First-principles data

A Zn atom (bonded to 4 O; 2.83 Å from the defect) at interstitial H (charge +1; as a hydroxyl; nearest metals Zn at 2.3 Å, In at 2.5 Å, Zn at 2.8 Å, In at 2.9 Å and Zn at 3.1 Å) in amorphous InGaZnO<sub>4</sub> quenched at 270 K/ps was studied in r2SCAN meta-GGA (remark: such values missed their lab check; a learned potential made the glass), where its quadrupole coupling C_Q of ⁶⁷Zn equals 26.4 MHz and its field-gradient asymmetry η equals 0.73.
Within HSE06 on r²SCAN geometries, a Zn atom (bonded to 4 O at 1.90 to 2.06 Å) (the lower in coupling of 2 such) in a-GaZnO (Ga:Zn = 1:5) (quenched structure 1, no defects) (remark: such values missed their lab check; a learned potential made the glass) is found to have a quadrupole coupling C_Q of ⁶⁷Zn of -26.4 MHz.
A Zn atom (bonded to 4 O; 3.58 Å from the defect) at an O vacancy (charge 0; the missing O was bonded to 2 In and 1 Ga; nearest metals Ga at 1.5 Å, In at 1.8 Å, In at 2.5 Å, Ga at 3.4 Å and Zn at 3.5 Å) in amorphous multicomponent oxide with In, Ga and Zn cations in a mole ratio of 3:1:2 was studied in LAK on r²SCAN geometries (remark: such values missed their lab check; a learned potential made the glass; the sign means little, as η is near 1), where its quadrupole coupling C_Q of ⁶⁷Zn equals 18.7 MHz.
A Zn atom (bonded to 4 O; 3.73 Å from the defect) at an O vacancy (charge +2; the missing O was bonded to 4 Zn; nearest metals Zn at 2.1 Å, Zn at 2.5 Å, Zn at 2.6 Å, Zn at 2.7 Å and Zn at 3.7 Å) in amorphous In-Zn oxide (In:Zn = 1:5) was studied in r2SCAN meta-GGA (remark: such values missed their lab check; a learned potential made the glass; includes a lasting rearrangement of the glass), where its quadrupole coupling C_Q of ⁶⁷Zn equals 22.0 MHz and its field-gradient asymmetry η equals 0.54.
A Zn atom (bonded to 5 O at 1.96 to 2.22 Å) in amorphous multicomponent oxide with In, Ga and Zn cations in a mole ratio of 1:1:4 (quenched structure 3, no defects) was studied in LAK on r²SCAN geometries (remark: such values missed their lab check; a learned potential made the glass), where its quadrupole coupling C_Q of ⁶⁷Zn equals 16.9 MHz.
A Zn atom (bonded to 4 O at 1.94 to 1.99 Å) in amorphous multicomponent oxide with In, Ga and Zn cations in a mole ratio of 1:1:2 (quenched structure 2, no defects) was studied in r²SCAN with semicore states (remark: such values missed their lab check; a learned potential made the glass), where its quadrupole coupling C_Q of ⁶⁷Zn equals 11.0 MHz.
Within LAK on r²SCAN geometries, a Zn atom (bonded to 4 O at 1.88 to 2.07 Å) in amorphous multicomponent oxide with In, Ga and Zn cations in a mole ratio of 5:1:6 (quenched structure 4, no defects) (remark: such values missed their lab check; a learned potential made the glass) is found to have a quadrupole coupling C_Q of ⁶⁷Zn of -26.3 MHz.
A Zn atom (bonded to 4 O; 3.74 Å from the defect) at an O vacancy (charge 0; the missing O was bonded to 2 In and 2 Zn; nearest metals Zn at 1.5 Å, In at 1.9 Å, In at 2.4 Å, Zn at 2.6 Å and Zn at 3.0 Å) in a-InZnO (In:Zn = 1:3) was studied in HSE06 on r²SCAN geometries (remark: such values missed their lab check; a learned potential made the glass; it may ionize in a larger cell; includes a lasting rearrangement of the glass), where its quadrupole coupling C_Q of ⁶⁷Zn equals -26.5 MHz.
A Zn atom (bonded to 4 O; 3.20 Å from the defect) at interstitial H (charge -1; as H on metal; nearest metals Ga at 1.6 Å, Zn at 2.1 Å, In at 2.7 Å, Zn at 3.2 Å and Ga at 3.3 Å) in amorphous multicomponent oxide with In, Ga and Zn cations in a mole ratio of 1:3:6 was studied in HSE06 on r²SCAN geometries (remark: such values missed their lab check; a learned potential made the glass; usually not the lowest form at this charge; includes a lasting rearrangement of the glass; the sign means little, as η is near 1), where its quadrupole coupling C_Q of ⁶⁷Zn equals -20.8 MHz.